{"compound": "gaseous BMe2(PH3)", "system": "name: dimethyl(phosphine)boron", "method": "G0W0@ωB97X-D3(BJ)//ωB97X-D3(BJ)", "remark": "not checked against measurements", "binding energy of occupied level 1, counted from the highest, with levels of like energy grouped [eV]": 6.2, "binding energy of occupied level 2, counted from the highest, with levels of like energy grouped [eV]": 11.0, "binding energy of occupied level 3, counted from the highest, with levels of like energy grouped [eV]": 11.0, "binding energy of occupied level 4, counted from the highest, with levels of like energy grouped [eV]": 11.2, "binding energy of occupied level 5, counted from the highest, with levels of like energy grouped [eV]": 13.1, "binding energy of occupied level 6, counted from the highest, with levels of like energy grouped [eV]": 13.6}